First-principles data

MS1 predicts that NiAl5 [No. 140] has a D(E) averaged from about 0.4 eV below to about 0.4 eV above E_F of 0.268 states/eV per atom.

HSE06+D3(BJ) predicts that a sheet of CuBi [Pmma] (1 layer) has a calculated bandgap of 0.0 eV. In the lab, bulk CuBi (phase not stated) shows a band gap of 0 eV (a metal, no gap).